Calculated properties

Sn-on-In substitutional defect near the amorphous HfO₂/amorphous In₃GaZn₂O₈ heterointerface, d = 4.0 Å from interface 2 into a-In₃GaZn₂O₈, local coordination 5 × O | DFT-HSE06 (remark: one site in one model; shallow levels aren't counted) | stable charge state q for any EF in the a-In₃GaZn₂O₈ gap: 1 e